Simulation summary

Al(acac)(CH3) adsorbed on Al/Ir-terminated IrAl(110), acac: acetylacetonate; rev-vdW-DF2; Al-O bond length within the adsorbate: 1.88 Å; longest C-O bond length within the adsorbate: 1.46 Å
Mo (Im-3m), interstitial B at the coherent twin boundary on (112); r2SCAN; Bader charge of B (on the lowest site in the fault): -1.11 e; distance from B to its nearest atom (on the lowest site in the fault): 2.089 Å; Bader charge of B (far from the fault): -1.11 e; distance from B to its nearest atom (far from the fault): 1.991 Å; relaxation volume (far from the fault): 9.8 Å³
low-density amorphous InGaZnO4 (4.75 g/cm³), O atom (bonded to 1 In, 1 Ga and 1 Zn at 1.86 to 2.21 Å), quenched structure 8, no defects; LAK on r²SCAN geometries (remark: such values missed their lab check; a learned potential made the glass); quadrupole coupling C_Q of ¹⁷O: 5.38 MHz
amorphous SiO2 with 4.1 OH per nm², reaction Si(OH)(OtBu)3 → C12H27O4Si* + H* (by O-H scission, opening one of the surface's Si-O bonds; Si(OH)(OtBu)3 = tris(tert-butoxy)(hydroxy)silane), 1.45 nm² cell, gas at 10 Pa; transition-state theory on rev-vdW-DF2//r²SCAN+rVV10 (remark: this method missed its lab check on sticking probabilities; one patch of a glass that a learned potential made; the product can fall back, so it assumes a further step that takes 1 s; the slab has a lower form); log10 of the net rate per site in s⁻¹, ignoring competing reactions (150 °C): -1.9; log10 of the net rate per site in s⁻¹, ignoring competing reactions (250 °C): -4.0; log10 of the net rate per site in s⁻¹, ignoring competing reactions (350 °C): -6.0; log10 of the net rate per site in s⁻¹, ignoring competing reactions (450 °C): -7.4
one Mo atom on free-standing monolayer 1H-WSe2 with two neighbouring Se vacancies in the upper face; RPBE on r²SCAN+rVV10 geometries (remark: not checked against measurements; the top is a crossing of two electronic states; from below, a trap on the path costs more to leave; assumes that the spin changes freely); barrier to pass through the sheet from where it lands (from above): 3.44 eV; barrier to pass through the sheet from where it lands (from below): 0.09 eV
amorphous In-Zn oxide (In:Zn = 1:3), In atom (bonded to 5 O; to 6 O without the defect; 2.82 Å from the defect) at an O vacancy (charge 0; the missing O was bonded to 2 In and 2 Zn; nearest metals Zn at 1.6 Å, Zn at 1.8 Å, In at 1.9 Å, In at 2.8 Å and Zn at 2.9 Å); HSE06 on r²SCAN geometries (remark: such values missed their lab check, which had only other elements; a learned potential made the glass); quadrupole coupling C_Q of ¹¹⁵In: -235 MHz
surface reaction WOCl4* + Zn* ⟶ WOCl3* + ZnCl* on the W(110) slab; harmonic transition-state theory on RPBE//rev-vdW-DF2 (remark: only an estimate, as no saddle converged); log10 of the forward rate constant in s⁻¹ (200 °C, per site at unit coverages): 13.0; log10 of the forward rate constant in s⁻¹ (300 °C, per site at unit coverages): 13.1; log10 of the forward rate constant in s⁻¹ (400 °C, per site at unit coverages): 13.1; log10 of the backward rate constant in s⁻¹ (300 °C, per site at unit coverages): 4.1
amorphous In-Zn oxide (In:Zn = 1:2), O atom (of a hydroxyl; neighbours Zn at 1.99 Å (which has 4 O), Zn at 2.04 Å (4 O), Zn at 2.06 Å (4 O); H at 0.969 Å; 0.97 Å from the defect) at interstitial H (charge -1; as a hydroxyl; nearest metals Zn at 2.5 Å, Zn at 2.5 Å, In at 2.5 Å, Zn at 2.6 Å and Zn at 2.8 Å); r2SCAN (remark: not checked against measurements; a learned potential made the glass; metals trap two of the electrons, and in HSE06 such forms are almost never as stable as charge +1; without the cell's charged background, about 0.2 eV higher per unit of positive charge; with the core hole its sign may differ); initial-state O 1s binding-energy shift (relative to its element's mean in the defect-free film): 1.32 eV; initial-state O 1s binding-energy shift (relative to the same atom without the defect): 0.78 eV
alpha-aluminum oxide, strontium substituting for aluminum, charge state -1, off-center Sr, phonon-carrier scattering neglected, directionally averaged; r²SCAN + T-matrix and Boltzmann transport (remark: this method missed its lab check on dopants that give free carriers; the defect's scattering is probably a little low); lattice thermal conductivity at 300 K (1e17 defects/cm³): 39.5 W/(m K); lattice thermal conductivity at 300 K (1e18 defects/cm³): 39.2 W/(m K); lattice thermal conductivity at 300 K (1e19 defects/cm³): 37.2 W/(m K); lattice thermal conductivity at 300 K (1e20 defects/cm³): 27.8 W/(m K); lattice thermal conductivity at 300 K (1e21 defects/cm³): 13.5 W/(m K)
(Zn, Hf)-codoped w-AlN with Zn on 16.7% and Hf on 16.7% of cation sites, zero stress, single Al32Zn8Hf8N48 SQS, lowest-energy unconstrained switching path found, 48 f.u. reversed; HSE06 on r²SCAN+rVV10 geometries; calculated band gap (at the transition state): 3.17 eV
orthorhombic LaAl (#63), r2SCAN-relaxed structure, c < b < a; PBEsol + Boltzmann transport with a constant mean free path (remark: the same calculation in r2SCAN missed its lab check; so anisotropic that a polycrystal's value can lie far from the mean); apparent carrier density from the size of the mean Hall coefficient at 295 K: 2.44 ×10²² cm⁻³; Hall mobility at 295 K per nm of mean free path: 0.771 cm²/(V s)
β-silicon nitride, arsenic substituting for silicon, charge 0, spin 1/2, about Cs symmetry, nucleus: Si with 4 N at 1.68 to 1.73 Å, 3.02 Å from the atom with the most spin, mean of 2 alike; r²SCAN on HSE06 geometries (remark: this charge is never the stable one); net spin on the atom (in its Voronoi cell): 0.022 electrons
wurtzite GaN with Sr on 12.5% of the cation sites and Ti on 12.5% of the cation sites, stress-free, one quasi-random Ga36Sr6Ti6N48 cell; r²SCAN+rVV10 (remark: not checked against measurements); lattice constant a: 3.295 Å; lattice constant c: 5.273 Å
unimolecular decomposition of TeCl(SH)(g) to Te(SH)(g) and Cl(g); r²SCAN-D4//ωB97X-D3(BJ) (remark: not checked against measurements); bond dissociation energy at 0 K: 2.59 eV
clean hexagonal La2O3(0001) surface, reaction La(HCOO)2* + HCOOH(g) → La(HCOO)3* + H* (on O) at a top La atom (originally bonded to 6 O), in-plane supercell area: 1.20 nm2; ωB97M-V//r²SCAN+rVV10 (remark: not checked against measurements); reaction energy of the ligand's uptake: -2.21 eV
single Rh adatom on TiN(111) with 1 ML of O occupying the sites of the next N layer; transition-state theory on rev-vdW-DF2 with r²SCAN+rVV10's prefactor (remark: the same calculation in r2SCAN+rVV10 missed its lab check on barriers; an idealized termination); rate per path of hopping in the easiest direction (25 °C): 1.7e+06 s⁻¹; rate per path of hopping in the easiest direction (100 °C): 3e+07 s⁻¹; rate per path of hopping in the easiest direction (250 °C): 7.8e+08 s⁻¹; rate per path of hopping in the easiest direction (400 °C): 4.8e+09 s⁻¹
C2H2/Cu(111) adsorption system; optB88-vdW//rev-vdW-DF2 (remark: the same calculation in rev-vdW-DF2 missed its lab check); adsorption energy (negative if bound): -1.34 eV; formation energy (against CH4(g) and H2(g)): 3.09 eV
SiH2Cl⁻ + Br dissociation channel of electron attachment to an isolated SiH2ClBr molecule; ωB97M-V//ωB97X-D3(BJ) (remark: not checked against measurements); thermochemical threshold energy at 0 K: 2.04 eV
rhombohedral Ti8C5 (#166), r2SCAN-optimized geometry; LAK + Boltzmann transport with a constant mean free path (remark: the same calculation in r2SCAN missed its lab check); ordinary weak-field Hall coefficient at 295 K (negative if electron-like) (field along a): 3.07 ×10⁻¹⁰ m³/C; ordinary weak-field Hall coefficient at 295 K (negative if electron-like) (field along c): 3.88 ×10⁻¹⁰ m³/C; ordinary weak-field Hall coefficient at 295 K (negative if electron-like) (averaged over directions): 3.34 ×10⁻¹⁰ m³/C
O-deficient site (V_O) with added F close to the a-Al2O3/a-InGaZnO4 interface, 6.6 Å deep in a-InGaZnO4, measured from interface 2; HSE06 (remark: one site in one model; a lower structure may be missing; not checked against measurements); passivation reaction energy (negative if exothermic) exchanging atoms with F2 molecules (Fermi level at mid-gap of amorphous InGaZnO4): -2.87 eV; passivation reaction energy (negative if exothermic) from HF, releasing 1/2 H2 (Fermi level at mid-gap of amorphous InGaZnO4): 0.04 eV
amorphous InGaZnO_x (In/Ga/Zn molar ratio 2/1/2), O atom (bonded to 3 In; 2.94 Å from the defect) at interstitial H (charge -1; as H on metal; nearest metals Zn at 1.6 Å, Ga at 1.8 Å, In at 3.0 Å, Zn at 3.5 Å and In at 3.5 Å); r2SCAN (remark: such values missed their lab check; a learned potential made the glass; usually not the lowest form at this charge; includes a lasting rearrangement of the glass); quadrupole coupling C_Q of ¹⁷O: 5.56 MHz; field-gradient asymmetry η: 0.25
beta-gallium(III) oxide, hydrogen–nitrogen complex (H_i–N_O), charge +1, spin 1/2, on the O site with 3 Ga at a mean 1.87 Å, about C1 symmetry, nucleus: Ga with 5 O at 1.95 to 2.11 Å and 1 N at 1.96 Å, 1.96 Å from the atom with the most spin; r²SCAN on HSE06 geometries (remark: this charge is never the stable one; the isotropic part lacks core polarization; in a test radical the isotropic part was over 25% off the all-electron value); isotropic ⁶⁹Ga hyperfine coupling a: -111 MHz; axial ⁶⁹Ga hyperfine coupling b (A∥ = a + 2b): 1.99 MHz
amorphous Al2O3 film with W(110) top and bottom electrodes and 6.2 × 10¹⁴ cm⁻² of extra oxygen, O atom (bonded to 3 Al at 1.75 to 1.83 Å; 3.3 Å into the amorphous Al2O3 from the electrode's outer plane) in a stack; LAK ΔSCF on r²SCAN geometries (remark: atoms' shifts narrowly missed their lab check; one small model of the interface; the stack has a lower, rebuilt form; the shift's zero is unsure by a few tenths of an eV); core-level O 1s binding-energy shift (relative to the mean line 3 to 5.5 Å from the metal in the amorphous Al2O3): -0.01 eV
amorphous SiO2 with one OH group per six Si atoms (Si36O75H6 model), reaction Si-O + H2O → Si-OH + H-O of one molecule with one Si-O bond, one typical bond, r = 1.61 Å, θ(Si–O–Si) = 171°, nearest neighbors of attacked Si: 4 O, of leaving O: 2 Si; r²SCAN on r²SCAN+rVV10 geometries (remark: barely checked against measurements; the glass is a bond-switching model; probably about 0.2 eV too low, to judge by coupled cluster on molecules); transition-state energy (relative to the free gas and the empty glass): 1.34 eV; activation barrier (from the molecule's lowest state beside the bond): 1.60 eV